Calculated properties

intermetallic Ca6AuMg(1 0 0) slab [C2/m, monoclinic], 5.9 Å thick film
functional: SevenNet-l3i5 (machine-learned potential)
surface energy: 0.33 J m⁻²